Calculated properties

DFT (r2SCAN) run on Al2Pd8Ta in Immm finished: Ta 5d contribution to N(E_F) in states per eV per Ta atom = 0.75, Pd 4d contribution to N(E_F) in states per eV per Pd atom = 0.16, Al 3p contribution to N(E_F) in states per eV per Al atom = 0.34
r²SCAN+rVV10 run on BiLaS in P4/nmm finished: La 5d contribution to N(E_F) in states per eV per La atom = 0.11, La 4f contribution to N(E_F) in states per eV per La atom = 0.017, Bi 6s contribution to N(E_F) in states per eV per Bi atom = 0.024, Bi 6p contribution to N(E_F) in states per eV per Bi atom = 0.16, S 3p contribution to N(E_F) in states per eV per S atom = 0.007
DFT (r2SCAN) run on Mg3PtAl3Sn2 in P-62m finished: Pt 5d contribution to N(E_F) in states per eV per Pt atom = 0.033, Al 3p contribution to N(E_F) in states per eV per Al atom = 0.11, Sn 5s contribution to N(E_F) in states per eV per Sn atom = 0.007, Sn 5p contribution to N(E_F) in states per eV per Sn atom = 0.35
DFT (r2SCAN) run on RuNiCoW in Pmmm finished: W 5d contribution to N(E_F) in states per eV per W atom = 0.45, Co 3d contribution to N(E_F) in states per eV per Co atom = 0.52, Ni 3d contribution to N(E_F) in states per eV per Ni atom = 0.39, Ru 4d contribution to N(E_F) in states per eV per Ru atom = 0.44
DFT (r2SCAN) run on NaLaPd2In4 in Amm2 finished: La 5d contribution to N(E_F) in states per eV per La atom = 0.57, La 4f contribution to N(E_F) in states per eV per La atom = 0.077, Pd 4d contribution to N(E_F) in states per eV per Pd atom = 0.14, In 5s contribution to N(E_F) in states per eV per In atom = 0.072, In 5p contribution to N(E_F) in states per eV per In atom = 0.36
DFT (r2SCAN) run on AlPdHf2 in P4/nmm finished: Hf 5d contribution to N(E_F) in states per eV per Hf atom = 0.74, Pd 4d contribution to N(E_F) in states per eV per Pd atom = 0.29, Al 3p contribution to N(E_F) in states per eV per Al atom = 0.36
DFT (r2SCAN) run on Zr2Hf3ScN6 in C2/m finished: Sc 3d contribution to N(E_F) in states per eV per Sc atom = 0.39, Hf 5d contribution to N(E_F) in states per eV per Hf atom = 0.39, Zr 4d contribution to N(E_F) in states per eV per Zr atom = 0.56, N 2p contribution to N(E_F) in states per eV per N atom = 0.091
DFT (r2SCAN) run on Cu9SrSi2 in I41/amd finished: Sr 4d contribution to N(E_F) in states per eV per Sr atom = 0.54, Cu 3d contribution to N(E_F) in states per eV per Cu atom = 0.14, Si 3p contribution to N(E_F) in states per eV per Si atom = 0.70